DFT results

[ωB97M-V/SMD//B3LYP-D4] third transition state in the aqueous cleavage of the Si-N bond of Si(OH)F2-NHSiH3 (a cluster model of silicon nitride) by F⁻ with NH4⁺, 3 further explicit waters, etchant at 1 mol/L, its parts already together, associative path; at this point: H transfer: Si-N Wiberg bond order (bond to the leaving group) = 0.43, intrinsic atomic orbital charge on the central Si = 1.98 e, intrinsic atomic orbital charge on the leaving N = -0.95 e
[DFT-r2SCAN] molybdenum phosphide [P-6m2, no. 187], migration of the Ag interstitial (remark: not checked against measurements): migration barrier (within the (001) plane) = 0.92 eV, migration barrier (in all three dimensions) = 1.70 eV, solution energy at the highest saddle (against bulk Ag) = 8.42 eV
[ωB97M-V with measured sublimation enthalpies and rev-vdW-DF2's formation energy of the solid] the reaction 1/2 [Cu(iPr-amd)]2(g) + 3 Al(C2H5)3(g) → CuAl2(s) + Al(iPr-amd)(C2H5)2(g) + 7/2 C2H4(g) + 7/2 C2H6(g), iPr-amd: N,N'-diisopropylacetamidinate (remark: this method missed its lab check): reaction enthalpy at 298 K = -1.94 eV
[PBE0-D3(BJ)//ωB97X-D3(BJ)] the gas-phase ligand exchange Sn(C2H5)2(CH3)2 + Zn(C2H5)2 → Sn(C2H5)3(CH3) + Zn(C2H5)(CH3) (remark: not checked against measurements): reaction enthalpy at 298 K = -8.3 kJ/mol
[PBE0-D3(BJ) on r²SCAN+rVV10 geometries] amorphous InGaZnO₄ network, reaction Zn-O + NH3 → Zn-NH2 + H-O of one molecule with one Zn-O bond, at one 1.97 Å bond picked for a low transition state, with the attacked Zn bonded to 5 O, and the leaving O to 2 Zn, 1 Ga and 1 In at angles of 91°, 104° and 148° to the bond (remark: a learned potential made the glass; the attacked bond doesn't fully break; a higher saddle may lie on the way): calculated gap of the cell at Γ (at the transition state) = 3.37 eV
[collision-limit rate theory on r²SCAN-D4//ωB97X-D3(BJ)] the gas-phase ligand exchange Zn(C2H5)2 + Al(N(CH3)2)3 → Zn(N(CH3)2)(C2H5) + Al(N(CH3)2)2(C2H5) (remark: not checked against measurements; no saddle was found, and the real rate may be far lower; the pair may be trapped as a complex): log10 of an upper bound on the rate constant in cm³ molecule⁻¹ s⁻¹ (100 °C, high-pressure limit) = -14.9, log10 of an upper bound on the rate constant in cm³ molecule⁻¹ s⁻¹ (200 °C, high-pressure limit) = -13.5, log10 of an upper bound on the rate constant in cm³ molecule⁻¹ s⁻¹ (300 °C, high-pressure limit) = -12.5, log10 of an upper bound on the rate constant in cm³ molecule⁻¹ s⁻¹ (400 °C, high-pressure limit) = -11.9
[DFT-HSE06] monoclinic zirconium dioxide, Zr-site Al complexed with O-site N, charge -1, spin 1/2, on the O site with 3 Zr at a mean 2.09 Å, about C1 symmetry, nucleus: Zr with 6 O at 2.04 to 2.29 Å and 1 N at 2.20 Å, 2.2 Å from the atom with the most spin (remark: this charge is never the stable one; the isotropic part is numerically unsure by about 3 MHz; the isotropic part lacks core polarization): principal ⁹¹Zr hyperfine value (smallest in size) = 13.7 MHz, principal ⁹¹Zr hyperfine value (middle in size) = 16.9 MHz, principal ⁹¹Zr hyperfine value (largest in size) = 17.9 MHz
[rev-vdW-DF2] Ru_n (n = 6) on an α-cristobalite SiO₂(101) slab carrying 4.9 surface NH₂ groups/nm², putative global minimum, unreacted with the surface (remark: the same calculation in r2SCAN+rVV10 missed its lab check; may include a change of the surface itself; an atom lies within the surface; includes the cost of raising sunken adatoms to the surface; includes a change of depth between the clusters; the surface is metastable, as it has a lower form): energy to detach one atom as an isolated adatom = 2.65 eV
[r²SCAN+rVV10//rev-vdW-DF2] reaction cyclo[C(CH3)(NCH3)N(CH3)SiH2]* → SiH2C(CH3)(NCH3)2* on Ni/Si-terminated NiSi(010) (axes b < a < c) (remark: the same calculation in rev-vdW-DF2 missed its lab check; a bond is so stretched that an adsorbate may be little more than its pieces; the barrier may be far too high, as the path may not begin at the reactant's lowest pose; only an estimate, as no saddle converged): activation barrier from the adsorbed reactant = 0.21 eV
[r²SCAN ΔSCF on r²SCAN+rVV10 geometries] bare amorphous Al2O3, Al atom (bonded to 3 Cl, and to 2 O of the surface) of intact adsorbed AlCl3, coverage 0.90 per nm² (remark: its lab check passed, but had no case like this; one small patch, and a learned potential made the glass; partly dissociated, with a bond stretched by over 18%; a bond of the surface opens): core-level Al 2p3/2 binding-energy shift (relative to the substrate's own line) = 1.16 eV, initial-state part of the Al 2p3/2 shift (relative to the substrate's own line) = 1.16 eV, final-state (screening) part of the Al 2p3/2 shift (relative to the substrate's own line) = 0.00 eV
[ωB97M-V//ωB97X-D3(BJ)] gas-phase formation of ReClF₅ and HF from ReF₆ and HCl by protonolysis (remark: this method missed its lab check on activation energies; strong spin-orbit coupling is left out): activation enthalpy at 298 K (from separated reactants, doublet path) = 95.6 kJ/mol
[RPBE//rev-vdW-DF2] the reaction CH3CH(CH3)OH* → CH3CH(CH2)OH* + H* on Rh(111) precovered with 9.9 F per nm², 1.01 nm² cell (remark: any barrier to entering the layer is left out): energy of the transition state relative to the gas-phase reactant = 0.80 eV
[HSE06-D3(BJ)//r²SCAN+rVV10] Si0.5Ge0.5(100), with OH on each dimer's Si and H on its Ge, on alternate sides of the row, etch step (*GeH)(*Si)2Si(OH) + HF(g) → (*GeH)(*Si)2SiF + H2O(g) (HF replacing OH), at the Si that starts bonded to O at 1.66, Si at 2.35, Si at 2.36 and Ge at 2.47 Å, whose 1.66 Å bond breaks, 1.22 nm² cell (remark: its k-points omit Γ, so the gap may be too wide; one random arrangement of the alloy): calculated gap of the thin slab with its surface states (before the step) = 1.89 eV, highest occupied level of the slab (before the step, relative to vacuum) = -4.99 eV, lowest unoccupied level of the slab (before the step, relative to vacuum) = -3.10 eV, calculated gap of the thin slab with its surface states (at the transition state) = 1.90 eV, calculated gap of the thin slab with its surface states (after the step, with any gaseous product gone) = 1.89 eV, highest occupied level of the slab (after the step, with any gaseous product gone, relative to vacuum) = -5.17 eV
[DFT-HSE06] InAlP₂ [P-4m2, no. 115], Al-site Ba (remark: not checked against measurements): transition level above valence band (0/-1) = 0.67 eV, transition level below conduction band (0/-1) = 1.59 eV
[DFT-r2SCAN] zinc-blende boron nitride, interstitial Pd (remark: may be far off, from a poor partition): Bader charge of the Pd atom (defect charge +3) = 0.02 e, Bader charge of the Pd atom (defect charge +2) = -0.12 e, Bader charge of the Pd atom (defect charge 0) = -0.03 e, Bader charge of the Pd atom (defect charge -2) = -0.04 e
[LAK on r²SCAN geometries] amorphous In-Zn oxide (In:Zn = 1:5), O atom (bonded to 4 Zn at 1.93 to 2.05 Å), defect-free, quenched sample 3 (remark: such values missed their lab check; a learned potential made the glass): quadrupole coupling C_Q of ¹⁷O = -0.93 MHz